Neutral Vac_P in NiSiP2 (P-4m2) (32-atom cell, from the pure elements) was studied in DFT-r2SCAN, where its formation energy equals 3.17 eV.